clean monoclinic HfO2(001) surface, surface O atom (bonded to Hf, and to O of the adsorbate; 0.7 Å above the adsorbate-free surface's top heavy atom) beside reacted O3 (split into O2 (on Hf) and O (on Hf and O)), areal coverage of 0.95 per square nanometer by r²SCAN+rVV10 (remark: the surface is metastable, as it has a lower form; other products may be lower) -> bond length O-Hf 2.16 Å, bond length O-O (to the adsorbate) 1.32 Å